First-principles data

* wurtzite AlN with Mg on 16.7% of the cation sites and V on 8.33% of the cation sites, stress-free, one quasi-random Al36Mg8V4N48 cell, lowest unconstrained path found for polarization reversal in 48 formula units: DFT-LDA (remark: not checked against measurements) transition-state energy for polarization switching, relative to the initial polar state 81.6 meV per formula unit